Al2AsSb (Pmn21) was studied in MACE-MPA-0 (machine-learned potential), where its volume equals 26.3 Å³ per atom.

Within PBEsol, Sc2InGaO6 (R3, #146) (under +1.5% shear between [0001] and [11-20]) is found to have an energy relative to the unstrained cell of 0.606 meV/atom and a shear stress of 1.157 GPa.